At the ωB97X-D3(BJ) level, the gas-phase ligand exchange RuCl4 + AlI3 → RuCl3I + AlClI2 (remark: a ground state's spin is unsure) shows a reaction entropy ΔS_r (298 K, 1 bar) of 19.0 J/(mol K) and a ΣZPE(products) − ΣZPE(reactants) of 0.3 kJ/mol. According to ωB97X-D3(BJ), the vapor-phase conversion of Ir(CH2CHCH2)(CO)3 into Ir(CH2CHCH2)(C2H5)I(CO)3 via CH3CH2I oxidative addition has a reaction entropy ΔS_r (298 K, 1 bar) of -169.5 J/(mol K) and a ΣZPE(products) − ΣZPE(reactants) of 4.7 kJ/mol. At the ωB97X-D3(BJ) (ωB97X-V for some structures) level, the vapor-phase conversion of Ru(C6H6) into RuH(C6H6)Br via HBr oxidative addition shows a reaction entropy ΔS_r (298 K, 1 bar) of -132.9 J/(mol K) and a ΣZPE(products) − ΣZPE(reactants) of 12.6 kJ/mol. At the ωB97X-D3(BJ) level, the reaction of MoCl2I2 with HI to form MoClI3 and HCl in the gas phase shows a reaction entropy ΔS_r (298 K, 1 bar) of -9.6 J/(mol K) and a ΣZPE(products) − ΣZPE(reactants) of 2.2 kJ/mol.